- Rb2VCl5F (I4mm): r2SCAN+U+rVV10 distance to the next valence band of its spin 0.14 eV
- Mg3IrCu2In3 (P-62m), 193Ir Mössbauer resonance: DFT (r2SCAN) isomer shift against Ir metal (Ir) -0.19 mm/s
- AuGa (Pnma): DFT (r2SCAN) shear modulus 28.1 GPa, Young's modulus 77.1 GPa, Poisson ratio 0.37, density 12.5 g/cm³, hydrostatic bulk modulus 98.8 GPa, universal anisotropy index 2.7
- ordered Sr0.5Ca0.5Au2Sn (R-3m): DFT (r2SCAN) permittivity at 633 nm (ε1) -16, permittivity at 633 nm (ε2) 13